Task: estimate the HSE06 result for monoclinic LiSc2OsO6 (P2_1/c).
Answer: total magnetic moment per atom 0.3 Bohr magnetons per atom

Task: estimate the MACE-MPA-0 (machine-learned potential) result for monoclinic K4CdZnSn2 (C2/m).
Answer: enthalpy of formation -0.2 eV atom⁻¹

Q: What does PBEsol0 give for ZrSiS4 (I41/amd) (at 2 GPa)?
A: The calculated minimum vertical band gap is 3.404 eV.

Q: What does vdW-DF-cx give for trigonal CoNiCu (P3m1)?
A: The electronic DOS in a window of about ±0.2 eV centered on the Fermi energy is 1.082 states/eV per atom, the ⟨vF⟩ is 2.980 10⁵ m/s, the spin polarisation of the electronic states near the Fermi level is -67.50 % and the largest local spin magnetic moment μ_spin is 1.569 Bohr magnetons.

Q: What does LDA give for triclinic SnCdGe2As4 (P1) (remark: doubtful: it includes the strain energy of another functional's geometry)?
A: The enthalpy of formation is 0.1 eV atom⁻¹.

Task: estimate the GW (G0W0@HSE06) result for trigonal NaCuBrI (P3m1).
Answer: calculated Eg 3.4 eV

Q: What does GW (G0W0@HSE06) give for rhombohedral Sc2Y2GaN5 (R-3m)?
A: The calculated minimum vertical band gap is 2.061 eV.

Task: estimate the HSE06+D3 result for C4H6Cl10Sn4 (P-1).
Answer: calculated Eg 4.1 eV